DFT results

[DFT-r2SCAN] Sr7CaMn5Ti3O24 (Cm): mean-field transition temperature TMF = 185 K, asymptotic Curie temperature = -258 K
[DFT-r2SCAN] Ba3YbRuIrO9 (P63mc): electric field gradient Vzz at Ir = 35.8 ×10²¹ V/m², quadrupole asymmetry parameter for iridium = 0.17
[r2SCAN+rVV10 with HSE06 band edges] 1L-GeBi₂Te₄/1L-SnS: CBO (GeBi₂Te₄ relative to SnS) = -1.712 eV
[DFT-r2SCAN] tetragonal SrAuZn₂In (No. 107), Au-197 Moessbauer spectrometry: nuclear quadrupole splitting of Au = 0.00 mm/s, electric field gradient Vzz at Au = 0.035 ×10²¹ V/m², quadrupole asymmetry parameter for gold = 0.00
[DFT-r2SCAN] ScCo2Ga (P4/mmm) (remark: The state that began with all its spins parallel has moments of quite other sizes, and lies 42 meV per spin above this order in r2SCAN, which is far less than in the model. So its spins don't follow the model, and none of these values can be relied on): asymptotic Curie temperature = -38 K, velocity of the slowest spin waves = 140 km/s
[r2SCAN with HSE06 band edges] orthorhombic Sb₂O₃ (No. 56), iron replacing antimony (Fe_Sb) (remark: further charges may be stable): Ec − ε(2-/-) = 0.25 eV
[DFT-r2SCAN] K2ScSi4O10F (I4/m), at 300 K: lattice thermal conductivity (κl) along [100] = 1.8 W/m·K, lattice contribution to the b-axis thermal conductivity = 1.8 W/m·K
[r2SCAN + SOC] TiFeIr6 (P4/mmm): MAE per unit volume = 3.34 MJ/m³, magnetic anisotropy ΔE = 2.3 meV per magnetic atom
[r2SCAN + SOC] orthorhombic MoCrCoIr (No. 47): Mo orbital magnetic moment (spin quantization axis along c) = 0.008 μ_B, Ir orbital magnetic moment (spin quantization axis along c) = 0.014 μ_B, Mo orbital magnetic moment (spin quantization axis along a) = -0.008 μ_B, Cr orbital magnetic moment (spin quantization axis along a) = 0.007 μ_B
[DFT-HSE06] monoclinic AsP₅ (No. 8), interstitial hydrogen atom (Hᵢ): ε(-/+) − Ev = 0.46 eV, Ec − ε(-/+) = 0.31 eV
[HSE06 + SOC] rhombohedral CdO (No. 160): Seebeck coefficient Sa of the undoped material at 600 K = -701 uV/K, Seebeck coefficient Sa of the undoped material at 900 K = -460 uV/K, Seebeck tensor component Scc at 600 K without doping = -762 uV/K, Seebeck tensor component Scc at 900 K without doping = -504 uV/K
[HSE06 + SOC] AgIn5Se4S4 (P-42m): intrinsic electrical conductivity divided by the relaxation time at 600 K = 7.3e-05 ×10¹⁸ per Ω m s
[DFT-r2SCAN] tetragonal ErPaV₂O₈ (No. 82) (remark: 4f levels left out): E_form (SOC) = -3.296 eV/atom
[DFT-r2SCAN] monoclinic Ca₃Pd₂Au₂ (No. 12), Au-197 Moessbauer spectrometry: nuclear quadrupole splitting of Au = 2.54 mm/s, electric field gradient Vzz at Au = 24.0 ×10²¹ V/m², quadrupole asymmetry parameter for gold = 0.06
[DFT-r2SCAN] hexagonal AuNbS₂ (No. 194), Au-197 Moessbauer spectrometry: nuclear quadrupole splitting of Au = -4.31 mm/s, electric field gradient Vzz at Au = -40.7 ×10²¹ V/m², quadrupole asymmetry parameter for gold = 0.00
[r2SCAN with HSE06 band edges] monoclinic Li₂Ti₆O₁₃ (No. 12), lithium-on-titanium antisite defect (Li_Ti), Wyckoff position 4i (0.23, 0, 0.77), at the chemical potential limit that most favours the defect: formation energy at the VBM for charge state +3 = 0.56 eV